| Compound | Space group | Case | Functional | Remark | Result |
|---|---|---|---|---|---|
| InMn | P6/mmm, #191 | - | HISS | - | electronic density of states near the Fermi level (within about 0.2 eV) 0.349 states/eV per atom; near-EF spin polarization -14.32 %; max. atomic spin moment ms 4.438 μB |
| AlBAs2 | R3m, #160 | under uniaxial strain of -3% in the [1-100] direction | DFT (PBEsol) | - | E_strain 7.798 meV/atom; σ (uniaxial, tension positive) -4.454 GPa |
| B3N2P | Imm2, #44 | - | GFN1-xTB (tight binding) | without LO-TO splitting | highest optical phonon frequency at Γ 982 1/cm |
| Sr2Ba2AsSbBr2 | P2/m, #10 | - | DFT (PBEsol) | - | V/N 36.7 Å³ per atom |
| In3GaSe2S2 | Cm | at 3 GPa | HSE06+D3(BJ) | - | theoretical bandgap 1.39 eV |
| monoclinic wolframite-type copper tungstate | - | +3% equibiaxial strain in (010) | vdW-DF-cx | not the ground state; doubtful: the run may have ended in a false, metastable or unconverged electronic or spin state | net magnetization 0.00 Bohr magnetons per atom |
| Bi2YLa | R-3m, #166 | +1% equibiaxial strain in (10-10) | mBEEF | - | electronic density of states near the Fermi level (within about 0.2 eV) 0.123 states/eV per atom |
| Zn2HgCdSe4 | P-42m, #111 | - | HSE06 hybrid DFT | - | unit cell dimension a 5.901 Å; cell parameter along the c axis 5.981 Å; crystallographic density Dx 6.056 g/cm^3; average nearest-neighbor distance 2.529 Å; average distance from Se to its 4 nearest neighbors 2.569 Å |
| AlZn2Pt3 | Cmmm, #65 | - | r2SCAN meta-GGA | without LO-TO splitting | highest optical phonon frequency at Γ 337 1/cm |
| ScCu2AlO4 | P-3m1 | - | PET-OMat-S (machine-learned potential) | - | V/N 11.6 Å³ per atom |
| ordered Sc0.5Al0.5N | P-4m2, #115 | under biaxial strain of +2% in the (110) plane, other dimensions fixed | DD-RSH-CAM | - | theoretical smallest valence-to-conduction band gap at the same k-point 4.809 eV |
| Te2O2I7F | P1, #1 | - | rVV10 | - | bulk modulus K 11 GPa |
| In2Rh3Nb | P4/mmm, #123 | - | SevenNet-0 (machine-learned potential) | doubtful: it relaxed to a cell whose proportions differ from the given one's by over 8% | isotropic shear modulus μ (Hill approximation) 21.97 GPa; Young's modulus (Voigt–Reuss–Hill average) 62.89 GPa; elastic stiffness c11 171.4 GPa; elastic stiffness c12 158.1 GPa; elastic stiffness c13 147.0 GPa; elastic stiffness c33 149.1 GPa |
| AlAuLa | P-62m, #189 | - | SevenNet-0 (machine-learned potential) | - | lowest zone-centre optic mode frequency (negative when imaginary) 42.94 1/cm |
| PtCsO6I | P312, #149 | - | r²SCAN+D3(BJ)-ATM | - | V/N 17.6 Å³ per atom |
| AlNbC | P4/nmm, #129 | - | PET-MAD-S 1.6 (machine-learned potential) | - | V/N 12.8 Å³ per atom |